DFT results

According to r2SCAN ΔSCF on HSE06 geometries, a Si atom (bonded to 3 C at 1.83 to 1.88 Å and 1 Si at 2.25 Å; bonded to the added Si; 1.3 Å into the 4H-SiC from the interface) at Si on C's site (charge 0; 0.2 Å into the amorphous SiO2 from the interface) in a stack of SiO2 on 4H-SiC(1-100) (remark: atoms' shifts narrowly missed their lab check; one small model of the interface; the frozen core made Si's shifts 12% too large in test molecules) has a core-level Si 2p binding-energy shift (relative to the same atom without the defect) of -0.56 eV.
According to HSE06 ΔSCF, a Si atom (bonded to 1 H at 1.42 Å and 3 N at 1.76 to 1.79 Å; 2.7 Å from the defect's centre; 2.2 Å into the amorphous Si3N4 from the interface at the metal face (0001) of Al0.25Ga0.75N) at interstitial H (charge -1; 0.9 Å into the amorphous Si3N4 from the interface at the metal face (0001) of Al0.25Ga0.75N) in a stack of Si$_{3}$N$_{4}$ on polar-face Al$_{0.25}$Ga$_{0.75}$N (remark: atoms' shifts narrowly missed their lab check; one small model of the interface; a bond of the stack has broken; the frozen core made Si's shifts 12% too large in test molecules) has a core-level Si 2p binding-energy shift (relative to the same atom without the defect) of -1.89 eV.
According to r2SCAN ΔSCF on HSE06 geometries, a Si atom (bonded to 4 O at 1.53 to 1.69 Å; 1.5 Å from the defect's centre; 8.0 Å into the amorphous SiO2 from the other interface) at an O dangling bond (backed by one Si) (charge -1; 7.5 Å into the amorphous SiO2 from the interface) in a stack of SiO$_{2}$ film on the Si(001) substrate in model 4 (remark: atoms' shifts narrowly missed their lab check; one small model of the interface; the frozen core made Si's shifts 12% too large in test molecules; includes this model's interface dipole) has a core-level Si 2p binding-energy shift (relative to the mean line inside the Si without the defect) of 1.06 eV.
At the HSE06 ΔSCF level, a Si atom (bonded to 1 H at 1.50 Å and 4 O at 1.68 to 1.76 Å; bonded to the added H; 3.3 Å into the amorphous SiO2 from the interface) at interstitial H (charge -1; 4.5 Å into the amorphous SiO2 from the interface) in a stack of SiO2 on Si0.75Ge0.25(001) strained to Si (remark: atoms' shifts narrowly missed their lab check; one small model of the interface; the alloy is an ordered stand-in; the frozen core made Si's shifts 12% too large in test molecules) shows a core-level Si 2p binding-energy shift (relative to the same atom without the defect) of -2.14 eV.
According to HSE06 ΔSCF, a Si atom (bonded to 1 O at 1.61 Å, 2 N at 1.74 to 1.76 Å and 1 Cl at 2.04 Å; bonded to the added Cl; 1.8 Å into the amorphous Si4O5N2 from the interface) at a Si dangling bond (backed by two N and one O) with added Cl (charge 0; 2.3 Å into the amorphous Si4O5N2 from the interface) in a stack of Si$_{4}$O$_{5}$N$_{2}$/Si(001) stack (remark: atoms' shifts narrowly missed their lab check; one small model of the interface; the frozen core made Si's shifts 12% too large in test molecules; includes this model's interface dipole) has a core-level Si 2p binding-energy shift (relative to the mean line inside the Si without the defect) of 3.44 eV.
At the r2SCAN ΔSCF on HSE06 geometries level, a Si atom (bonded to 3 O at 1.63 to 1.66 Å and 1 Si at 2.56 Å; 1.4 Å from the defect's centre; 3.2 Å into the amorphous SiO2 from the interface) at an O vacancy (charge 0; 2.2 Å into the amorphous SiO2 from the interface) in a stack of SiO2 on Si0.5Ge0.5(001) strained to Si (remark: atoms' shifts narrowly missed their lab check; one small model of the interface; the alloy is an ordered stand-in; the frozen core made Si's shifts 12% too large in test molecules; includes this model's interface dipole) shows a core-level Si 2p binding-energy shift (relative to the mean line inside the Si0.5Ge0.5 without the defect) of 3.74 eV.
At the HSE06 ΔSCF level, a Si atom (bonded to 1 F at 1.61 Å and 3 Si at 2.36 to 2.44 Å; bonded to the added F; 1.1 Å into the Si from the interface) at a Si dangling bond (backed by three Si) with added F (charge 0; 0.3 Å into the Si from the interface) in a stack of Si$_{2}$N$_{2}$O/Si(001) stack (remark: atoms' shifts narrowly missed their lab check; one small model of the interface; the frozen core made Si's shifts 12% too large in test molecules) shows a core-level Si 2p binding-energy shift (relative to the same atom without the defect) of 1.07 eV.
At the PBEsol ΔSCF on HSE06 geometries level, a Si atom (bonded to 4 O at 1.53 to 1.78 Å; 2.6 Å from the defect's centre; 3.3 Å into the amorphous SiO2 from the interface) at an O vacancy (charge +2; 3.0 Å into the amorphous SiO2 from the interface) in a stack of orthorhombic Hf0.5Zr0.5O2(100) on amorphous SiO2 (remark: atoms' shifts narrowly missed their lab check; one small model of the interface; the alloy is an ordered stand-in; the frozen core made Si's shifts 12% too large in test molecules) shows a core-level Si 2p binding-energy shift (relative to the same atom without the defect) of 1.87 eV, an initial-state part of the Si 2p shift (relative to the same atom without the defect) of 1.91 eV and a final-state (screening) part of the Si 2p shift (relative to the same atom without the defect) of -0.04 eV.
At the PBEsol ΔSCF on HSE06 geometries level, a Si atom (bonded to 3 Si at 2.35 to 2.37 Å and 1 Ge at 2.39 Å; 3.9 Å from the defect's centre; 7.3 Å into the Si0.75Ge0.25 from the Si0.75Ge0.25/SiO2 interface at the channel's upper face) at a Si vacancy (charge 0; spin moment 2 μB; 7.3 Å into the Si0.75Ge0.25 from the Si0.75Ge0.25/SiO2 interface at the channel's upper face) in a stack of HfO$_{2}$ with an interfacial layer of SiO$_{2}$ on Si$_{0.75}$Ge$_{0.25}$(001) strained to match silicon (remark: atoms' shifts narrowly missed their lab check; one small model of the interface; the alloy is an ordered stand-in; the mean of any spin-split line; the frozen core made Si's shifts 12% too large in test molecules) shows a core-level Si 2p binding-energy shift (relative to the same atom without the defect) of -0.16 eV.